Computed values

(110) ordered CoGa0.75Al0.25 surface in P4/mmm, no. 123, 4.0 Å thick / PBEsol+SOC / γ_surf: 2.03 J m-2
C5 Nb2 Ta2 Ti1 in R3m, no. 160, vanadium-for-Nb substitution (site 2 of 2), substituted fraction x = 1/8 / r2SCAN / cell parameter a: 3.136 Å / unit-cell parameter c: 38.34 Å / mean dopant-site bond length (CN = 6): 2.177 Å / volume change per atom: -0.942 %
Cu2InSeS2 in Cc, Te substituting for Se, 1 in 6 / r²SCAN+rVV10 (remark: doubtful: it includes the strain energy of another functional's geometry) / substitutional energy: 0.47 eV
Cr8 Ru5 in R-3m, no. 166 / r2SCAN / mean atomic volume: 12.4 Å³ per atom
(001) Ni1 Sb1 Te1 surface in P2_13, no. 198, 9.4 Å thick / HSE06 / electron work function: 4.57 eV
(100) Au1 I7 Pb2 surface in P-1, no. 2, 17.3 Å thick / HISS / E_vac − E_CBM: 4.91 eV
Co1 Rh4 in I4/mmm, no. 139 / PBEsol+DMFT / long-time d-shell moment in the paramagnet (maximum over sites): 0.929 Bohr magnetons / maximum instantaneous local moment of a d shell: 1.732 Bohr magnetons / mass enhancement m*/m: 1.703
(001) Bi1 In1 Se3 surface in Pnma, no. 62, 13.5 Å thick / GAM / E_vac − E_CBM: 4.05 eV
Al2 Ge1 N4 Zn1 in I-42m, no. 121, Si-for-Ge substitution, substituted fraction x = 1/5 / HSE06 / computed maximum gap around the Fermi energy: 4.433 eV / computed HOMO-LUMO gap: 4.433 eV
Ca1 In5 Pd1 in P4/mmm, no. 123, neutral Ca vacancy, 28-atom simulation cell / r2SCAN / average displacement of first-nearest-neighbor atoms away from the defect site: -0.093 Å / largest displacement magnitude among host-lattice atoms: 0.097 Å
As2 Ga7 P4 Sb1 in R3m, no. 160 / HSE06 / computed maximum gap around the Fermi energy: 0.600 eV / computed HOMO-LUMO gap: 0.600 eV
ordered Cd0.5Hg0.5Se in Cm, no. 8 / HSE06 / ΔHf: -0.53 eV/atom
CaZnGe in P-6m2, (11-20) surface, 6.3 Å film / PBEsol / computed bandgap energy: 0.00 eV
AgAlO2 in Pna21, (100) surface, 8.0 Å film / r2SCAN / IP: 5.54 eV
BaInSb in Pnma / HSE06 / computed bandgap energy: 0.00 eV
Cu2ZnGeTe4 in I-4, Hf substituting for Zn, 1 in 4 / r²SCAN+rVV10 / computed HOMO-LUMO gap: 0.000 eV
(010) Ge1 Mn1 Zr1 surface in Pnma, no. 62, 3.7 Å thick / PBEsol / ⟨dNN⟩: 2.568 Å / vertical distance between the film's topmost and bottommost nuclei: 2.270 Å / shortest nearest-neighbor distance: 2.532 Å
Pu2Ni2In in P4/mbm, neutral Ni-on-Pu antisite, 30-atom cell, from the pure elements / PBEsol (remark: not the ground state) / formation enthalpy: 1.82 eV
Ga2 Nb1 V2 in P4/mbm, no. 127 / rSCAN / DOS within ~0.4 eV of EF: 0.564 states/eV per atom
Cu1 In1 La1 in P31m, no. 157, Mg-for-In substitution, substituted fraction x = 1/9 / r2SCAN / cell parameter a: 7.582 Å / unit-cell parameter c: 4.255 Å / mean dopant-site bond length (CN = 12): 3.201 Å / volume change per atom: 0.090 %
ZrIr6Al5 in Cmmm / SCAN+rVV10 / computed bandgap energy: 0.00 eV
Pd5 Sn1 in R32, no. 155 / SevenNet-l3i5 (machine-learned potential) / stiffness matrix element C44: 30.05 GPa / Poisson's ratio (Voigt–Reuss–Hill average): 0.398 / longitudinal wave speed cL in a polycrystal: 4.311 km/s / polycrystalline transverse sound velocity: 1.778 km/s / Debye characteristic temperature from elastic data: 236.5 K
(101) Bi2 Ti1 surface in I4/mcm, no. 140, 6.7 Å thick / HSE06 (remark: doubtful: it includes the strain energy of another functional's geometry) / γ_surf: 0.73 J m-2
(110) Pd4 V1 W1 surface in P4/mmm, no. 123, 3.9 Å thick / r2SCAN / ⟨dNN⟩: 2.542 Å / vertical distance between the film's topmost and bottommost nuclei: 1.958 Å / shortest nearest-neighbor distance: 2.464 Å